Simulation summary

Task: estimate the LDA result for Sc6CuTe2 [P-62m].
Answer: density of states within about 0.4 eV of the Fermi level 1.177 states/eV per atom